{"compound": "H-terminated Si(001)-(2×1) under +1.5% in-plane strain", "system": "reaction H* + H* → H2(g) (recombinative desorption) at neighbouring atoms of two dimers in one row (Si-H and Si-H), 2.44 nm² cell", "method": "rev-vdW-DF2//r²SCAN+rVV10", "remark": "r2SCAN+rVV10 missed its lab check on barriers", "activation barrier [eV]": 2.09, "reverse reaction barrier relative to the adsorbed product state [eV]": -0.07, "overall activation energy, largest rise from any state to a later one, with desorption included [eV]": 2.22}
{"compound": "amorphous SiO2 with 4.1 OH per nm²", "system": "reaction O-H* + SiH3(NSi2H6) → O-SiH3* + disilazane (first ligand exchange), 1.45 nm² cell", "method": "HSE06-D3(BJ)//r²SCAN+rVV10", "remark": "r2SCAN+rVV10 missed its lab check on barriers; one patch of a glass that a learned potential made", "activation energy with respect to the adsorbed reactant [eV]": 0.72, "transition-state energy relative to the separated reactants [eV]": -0.16, "reverse reaction barrier relative to the adsorbed product state [eV]": 0.97, "overall activation energy, largest rise from any state to a later one, with desorption included [eV]": 0.72}